Computed values

Crystal & Symmetry & System & Theory & Remark & Result \\
\hline
Ag4Zn5 & I4/mmm & (100) surface, 8.2 Å film & r2SCAN+SOC & doubtful: it includes the strain energy of another functional's geometry & surface energy 1.06 J/m² \\
Al$_3$Ti$_{10}$Sb$_3$ & P$\bar{6}$2m, hexagonal & arsenic at the antimony position (As$_{\mathrm{Sb}}$), 1 of 6 replaced & DFT-PBEsol & - & substitution energy -0.99 eV \\
V3Al & P4/mmm & (110) surface, 4.3 Å film & DFT-PBEsol & - & work function 4.76 eV \\
chalcopyrite ZnGeSb$_2$ & - & tin at the antimony position (Sn$_{\mathrm{Sb}}$), 1 of 16 replaced & DFT-r2SCAN & - & substitution energy 0.55 eV \\
GaNa$_4$I$_5$ (100) surface & C2/m, monoclinic & 6.6 Å thick film & DFT-PBEsol & - & electron affinity 2.52 eV \\
Cu$_4$Au (010) surface & Immm, orthorhombic & 7.1 Å thick film & DFT-PBEsol & - & work function 4.62 eV \\
Ga$_3$PtMg & I4mm, tetragonal & lithium at the magnesium position (Li$_{\mathrm{Mg}}$), Li doping level: 11.1% & DFT-r2SCAN & - & lattice constant a 3.829 Å; lattice constant c 12.03 Å; mean distance from the doped site to its 12 nearest neighbours 3.064 Å; change in volume per atom -0.030 % \\
HfFe$_2$F$_8$ (110) surface & I$\bar{4}$2m, tetragonal & 3.5 Å thick film & PBEsol+U & - & net magnetic moment 0.73 μB per atom \\
Al$_2$MgB$_6$ & - & (10-10) film, t$_{film}$ ≈ 14 Å, surface ∥ parent {11-20}_hex, Sn replacing the outermost Al & DFT-PBEsol & - & mean distance to the nearest neighbour 1.940 Å; height between the outermost atoms 13.28 Å; distance from a replaced site to the nearest atom of the rest of the film 2.510 Å \\
VNb$_5$ (010) surface & C2/m, monoclinic & 20.4 Å thick film & DFT-r2SCAN & doubtful: it includes the strain energy of another functional's geometry & surface energy 2.11 J/m² \\
NiSeS (001) surface & P2$_1$3, cubic & 8.5 Å thick film & DFT-HSE06 & - & ionization potential 5.23 eV \\
Ag$_2$GeSiS$_4$ (110) surface & Pmn2$_1$, orthorhombic & 10.3 Å thick film & DFT (LDA) & doubtful: it includes the strain energy of another functional's geometry & surface energy 0.27 J/m² \\
Ba3TiSn2O9 & P-3m1 & Pb substituting for Sn, 1 in 4 & DFT-HSE06 & doubtful: it includes the strain energy of another functional's geometry & substitution energy 2.96 eV \\
Al$_{10}$Ba$_7$ & R$\bar{3}$m, rhombohedral & - & r2SCAN+rVV10 & - & density of states within about 0.4 eV of the Fermi level 0.429 states/eV per atom \\
fluorite-type platinum dialuminide & - & lithium at the platinum position (Li$_{\mathrm{Pt}}$), 1 of 16 replaced & DFT-PBEsol & - & density of states within about 0.4 eV of the Fermi level 0.372 states/eV per atom \\
ReYbBa$_2$O$_6$ & Fm$\bar{3}$m, cubic & neutral missing ytterbium atom (v$_{\mathrm{Yb}}$), 40-atom supercell & rev-vdW-DF2 & - & density of states within about 0.4 eV of the Fermi level 0.459 states/eV per atom \\
WNb$_2$TaS$_8$ & P$\bar{6}$m2, hexagonal & phosphorus at the sulfur position (P$_{\mathrm{S}}$) (site 3 of 4), 1 of 32 replaced & r2SCAN+D3(BJ) & doubtful: the cells may differ in a second way, such as a distortion that only some of them made, so their differences needn't come from the stated change & density of states within about 0.4 eV of the Fermi level 0.479 states/eV per atom \\
Mg2AgInS4 & Cm & - & DFT-PBEsol & - & volume 23.1 Å³ per atom \\
BiRu$_2$O$_6$ (11$\bar{2}$0) surface & P$\bar{3}$1m, trigonal & 5.2 Å thick film & DFT-r2SCAN & - & work function 5.50 eV \\
Mg3RhAg2 & P-3m1 & neutral Mg-on-Rh antisite, 48-atom cell & DFT-HSE06 & - & density of states within about 0.4 eV of the Fermi level 0.274 states/eV per atom \\
Au$_3$Nb$_2$ (110) surface & I4/mmm, tetragonal & 4.1 Å thick film & DFT-HSE06 & - & work function 4.33 eV \\
ZnHgSe$_2$ & Pmn2$_1$, orthorhombic & neutral missing selenium atom (v$_{\mathrm{Se}}$) (next to 3 Hg and 1 Zn), 32-atom supercell & DFT-PBEsol & - & mean outward shift of the defect site's first shell of neighbours -0.407 Å; largest shift of a host atom 0.763 Å \\
MnGa2O4 & C2/m & (110) surface, 5.7 Å film & DFT (LDA) & not the ground state & calculated band gap 0.38 eV \\
RhCsSe$_2$ (11$\bar{2}$0) surface & P$\bar{3}$m1, trigonal & 7.7 Å thick film & r2SCAN+D3(BJ)-ATM & - & surface energy 0.59 J/m² \\